First-principles data

[r2SCAN meta-GGA] YNiAl4Ge2 in R-3m: magnetic moment = 0.00 μB per atom